Computed values

Task: estimate the r²SCAN+rVV10 result for a Cl atom (bonded to Ta; one of 5 alike) of intact adsorbed TaCl5 on bare GaAs(110) (coverage 0.74 per nm²).
Answer: bond length Cl-Ta 2.30 Å and height above the adsorbate-free surface's top heavy atom 2.9 Å

Q: What does r²SCAN+rVV10 give for a Cl atom (in Cl4Ta; bonded to Ta, and to Zn of the surface; one of 2 alike) of reacted TaCl5 (split into Cl4Ta (on F, O and Zn) and Cl (on Zn)) on fluorinated ZnO(101̄0) surface of wurtzite, 11.9 F per nm² (surface coverage 0.75 nm⁻²) (remark: the surface is metastable, as it has a lower form; other products may be lower)?
A: The bond length Cl-Ta is 2.59 Å, the bond length Cl-Zn (to the surface) is 2.25 Å and the height above the adsorbate-free surface's top heavy atom is 1.7 Å.

Q: What does r²SCAN+rVV10 give for a Cl atom (bonded to Ta; 2.4 Å above the adsorbate-free surface's top heavy atom; one of 2 alike) of intact adsorbed TaCl5 on pristine (101) facet of anatase TiO₂ (surface coverage 0.86 nm⁻²)?
A: The bond length Cl-Ta is 2.30 Å.

Task: estimate the r²SCAN+rVV10 result for a Cl atom (bonded to Ta, and to 2 Co of the surface; one of 2 alike) of intact adsorbed TaCl5 on adsorbate-free Co(0001) (surface coverage 1.19 nm⁻²).
Answer: bond length Cl-Ta 2.57 Å, shortest bond length Cl-Co (to the surface) 2.40 Å, longest bond length Cl-Co (to the surface) 2.42 Å and height above the adsorbate-free surface's top heavy atom 2.2 Å